- (110)-oriented silicon in which every top surface atom carries one H atom, etch step (*Si)(*SiH)2SiH + HF(g) → (*Si)(*SiH)SiHF + *SiH2 (HF breaking the Si-Si chain bond), A_cell = 1.25 nm²: transition-state theory on HSE06-D3(BJ)//r2SCAN+rVV10 with a ωB97M-V cluster correction (remark: r2SCAN+rVV10 missed its lab check on barriers) log base 10 of the number of barrier crossings per second per open site from the gas at 25 °C and 1 Torr -28.7, log base 10 of the number of barrier crossings per second per open site from the gas at 250 °C and 1 Torr -14.9, log base 10 of the number of barrier crossings per second per open site from the gas at 600 °C and 1 Torr -7.4, common logarithm of the rate coefficient in s⁻¹ for crossing the barrier from the adsorbed state at 25 °C -21.7